DFT results

(001)-oriented β-Sn surface, film 6.3 angstroms in thickness by r²SCAN → average nearest-neighbour interatomic distance 2.938 angstrom, slab thickness d between the centres of the outermost atoms 3.792 angstrom, closest atom–atom distance 2.938 angstrom
Mo₃Te₅Se, nanosheet by GGA-PBEsol → average nearest-neighbour interatomic distance 2.621 angstrom, out-of-plane distance between the outermost atoms 3.678 angstrom, lattice parameter along the a axis 5.968 angstrom, average distance between Te and its 3 nearest neighbours 2.700 angstrom, average distance between Se and its 3 nearest neighbours 2.521 angstrom